1. NbMo2SiC4 [P3m1], P3m1 order with 10% unlike pairs: PET-OMat-S (machine-learned potential) ΔEf 0.28 eV/atom